Ag2Au3Sn (P1) by r²SCAN -> average volume per atom 18.3 Å³ per atom
Rb2LuSbTe4 (P2/m) by PET-MAD-S 1.6 (machine-learned potential) -> minimum optical phonon frequency ω_min at the Γ point (imaginary modes negative) 42.64 cm^-1